Simulation summary

tetragonal CuAl$_2$ (I4/mcm), bound P–vacancy pair, with the vacancy on the Al site,
functional: PBEsol on rescaled r2SCAN geometries
remark: not checked against measurements
log₁₀ c$_v$ for 50% P trapping at 100 °C (c$_v$ in vacancies per host atom): -29.0
log₁₀ c$_v$ for 50% P trapping at 400 °C (c$_v$ in vacancies per host atom): -16.2
log₁₀ c$_v$ for 50% P trapping at 800 °C (c$_v$ in vacancies per host atom): -10.3